We ran HSE06 on the (110) surface of Co5Ga4Al (P4/mmm) (6.0 Å film) and found that its calculated electronic band gap is 0.00 eV.

We ran r²SCAN on neutral Ag on the Sc site in Mg<sub>2</sub>Sc<sub>2</sub>Ag<sub>3</sub>Zn (P-4m2) (periodic cell with 32 atoms) and found that its near-Fermi-level density of states (DOS, window half-width ≈ 0.4 eV) is 0.511 states/eV per atom.

We ran LDA on a (10-11) slab of Pt<sub>2</sub>CuIn<sub>4</sub> (R-3m) (slab thickness = 7.4 Å) (remark: doubtful: it includes the strain energy of another functional's geometry) and found that its E<sub>surf</sub> is 0.92 J m⁻².

When a Rh atom occupying a W lattice site in alpha-tungsten(VI) oxide (P4/ncc) (with 25% rhodium) is calculated with PBEsol (remark: doubtful: the moment doesn't fit the electron count, so bands are partly filled on this k-mesh), the M<sub>tot</sub> per cell is 2.04 μB and the highest spin moment of any atom is 0.632 μB.

When Mn<sub>3</sub>FeC<sub>4</sub> (Pmm2) is calculated with LDA, the calculated electronic band gap is 0.00 eV.

When a Cr atom occupying a vanadium lattice site in V<sub>2</sub>PtSi<sub>2</sub> (P4/mbm) (1 of 12 replaced) is calculated with PET-OMat-S (machine-learned potential), the substitution energy is 0.68 eV.

We ran HSE06 on MgGeAsP (I2<sub>1</sub>2<sub>1</sub>2<sub>1</sub>) and found that its VRH shear modulus G is 32.69 GPa, its isotropic Young's modulus in the Voigt–Reuss–Hill (VRH) scheme is 84.30 GPa, its isotropic Poisson ratio (VRH) is 0.289, its longitudinal acoustic velocity (polycrystalline average) is 5.514 km/s, its polycrystalline transverse sound velocity is 3.002 km/s and its θ<sub>D</sub> from elastic constants is 349.5 K.

When a (10-10) slab of Na<sub>3</sub>Ba<sub>3</sub>PBi<sub>2</sub> (P-62m) (slab thickness = 21.7 Å) is calculated with PBEsol, the E<sub>vac</sub> − E<sub>CBM</sub> is 2.65 eV.

We ran HSE06 on a (11-20) slab of Co<sub>3</sub>Zn (R-3m) (slab thickness = 6.3 Å) (remark: doubtful: it includes the strain energy of another functional's geometry) and found that its E<sub>surf</sub> is 1.69 J m⁻².

We ran HISS+SOC on ordered Cs<sub>0.2</sub>Rb<sub>0.8</sub>Br (I4/mmm) and found that its calculated lowest direct bandgap is 5.669 eV.

We ran HSE06 on ordered W<sub>0.5</sub>Mo<sub>0.5</sub>Ru<sub>2</sub>Ir (Amm2) and found that its near-Fermi-level density of states (DOS, window half-width ≈ 0.4 eV) is 0.414 states/eV per atom.

When a Cu atom occupying an Ag lattice site in SrAu<sub>2</sub>Ag<sub>2</sub> (I4/mmm) (1 of 10 replaced) is calculated with rev-vdW-DF2 (remark: doubtful: it includes the strain energy of another functional's geometry), the substitution energy is 0.26 eV.